Pb3Sb2O8 (space group C2/m) was studied in hybrid DFT (HSE06) (remark: doubtful: it includes the strain energy of another functional's geometry), where its formation energy per atom equals -1.2 eV per atom. Within MACE-MPA-0 (machine-learned potential), V7Ru (space group Im-3m) is found to have a formation energy per atom of -0.2 eV per atom. Within DFT (r2SCAN), NaAgGa2S4 (space group I-42m) is found to have a formation energy per atom of -0.8 eV per atom. Within PET-OMat-S+D3(BJ) (machine-learned potential), MgIn2Se4 (space group I-4) is found to have a formation energy per atom of -0.7 eV per atom. trigonal Zr3HfS4Se4 (space group No. 156) was studied in HSE06+D3(BJ) (remark: doubtful: it includes the strain energy of another functional's geometry), where its formation energy per atom equals -1.7 eV per atom. Within PET-MAD-S 1.6 (machine-learned potential), rhombohedral Ga2Ru3Mo3 (space group No. 160) is found to have a formation energy per atom of -0.2 eV per atom. Within rSCAN, hexagonal CsVCl3 (cesium vanadium trichloride) (space group No. 194) (remark: doubtful: it includes the strain energy of another functional's geometry) is found to have a formation energy per atom of -1.9 eV per atom. Within rev-vdW-DF2, niobium trisulfide-I (space group No. 2) is found to have a formation energy per atom of -1.0 eV per atom.